MnFeSc2O6 (P21/c) by DFT-r2SCAN -> net spin moment 0.00 Bohr magnetons per atom